Mg7Pd2Ga2 (space group C2/m, no. 12) was studied in r2SCAN, where its formation energy equals -0.3 eV/atom.